Computed values

According to DFT-HSE06, Fe2La2GeSi [P4mm, no. 99] has a calculated energy gap of 0.00 eV.
According to DFT-r2SCAN, the Pd-Au-Al compound Pd2AuAl3 [P4/mmm, no. 123] has a calculated energy gap of 0.00 eV.
According to DFT-HSE06, rubidium fluoride (RbF3) [P2_12_12_1, no. 19] has a calculated energy gap of 4.34 eV.
At the DFT-HSE06 level, RaTc2O8 [C2/m] shows a calculated energy gap of 4.65 eV.
At the DFT-HSE06 level, C10H3Br2Cl2IN2 [P1, no. 1] shows a calculated energy gap of 4.07 eV.
At the DFT-HSE06 level, Sr3ReO6 [P21/c] shows a calculated energy gap of 0.96 eV.
According to DFT-HSE06, magnesium gallium telluride (MgGa2Te4) [I-42m, no. 121] has a calculated energy gap of 1.37 eV.
According to DFT-HSE06, Ag4SCl2 [P2_1/m, no. 11] has a calculated energy gap of 1.62 eV.